Computed values

When Pd7ZnSb2As2(001) surface (I4/mmm) (14.9-Å-thick slab) is calculated with r2SCAN, the work function is 4.80 eV.
We ran SevenNet-l3i5 (machine-learned potential) on a neutral Cs vacancy defect (Vac_Cs) (10-fold site) in Cs3PdH5 (P4/mbm) (36-atom supercell, referenced to the pure elements) and found that its defect formation energy is 1.20 eV.
We ran HISS on a two-dimensional (2D) nanosheet of SnMoS3Se (C2/m) (2L) and found that its work function is 6.34 eV.
When HfTiNi8 (P4/m) is calculated with HSE06, the formation energy per atom is -0.19 eV/atom.